Calculated properties

| Crystal | Space group | System | Method | Remark | Result |
|---|---|---|---|---|---|
| K4SrU3O12 (100) surface | Im-3m, #229 | outermost layer O, subsurface SrU3O8, from the bulk band edges | DFT (r2SCAN) | - | conduction band minimum below the vacuum level 3.34 eV |
| 3C-SiC | F-43m, #216 | W on the C site (W(C)) | r2SCAN with HSE06 band edges | further charges may be stable | (2+/+) level relative to the valence band maximum 1.23 eV; (2+/+) level's depth below the conduction band minimum 1.00 eV |